Simulation summary

PBEsol predicts that Sn diffusion along the Σ11 (113)[1-10] symmetric tilt grain boundary in fcc Ir (remark: the same calculation in r2SCAN missed its lab check) has a migration barrier of the pair of substitutional Sn and a vacancy on Ir sites (along [1-10]) of 2.10 eV and a migration barrier of the pair of substitutional Sn and a vacancy on Ir sites (along [33-2]) of 3.16 eV.